Task: estimate the ωB97M-V/SMD//B3LYP-D4 result for the third transition state in the aqueous cleavage of the Si-N bond of SiF2-NH in the ring SiF2NH(SiH2NH) (a cluster model of silicon nitride) by H3PO4 (3 further explicit waters, etchant at 1 mol/L, associative path; at this point: H transfer).
Answer: Wiberg bond index (WBI) for the Si-N bond to the departing group 0.35, intrinsic atomic orbital partial charge on the central silicon atom 1.95 e and IAO charge on the leaving N -0.97 e

Task: estimate the ωB97M-V/SMD//B3LYP-D4 result for the intermediate in the aqueous cleavage of the Si-N bond of Si(NH2)3-NH2 (a cluster model of silicon nitride) by water (2 further explicit waters, in pure water, associative path; at this point: adduct).
Answer: Wiberg bond index (WBI) for the Si-N bond to the departing group 0.35, intrinsic atomic orbital partial charge on the central silicon atom 1.74 e, IAO charge on the leaving N -0.77 e and Wiberg bond index of the newly formed Si–O bond 0.60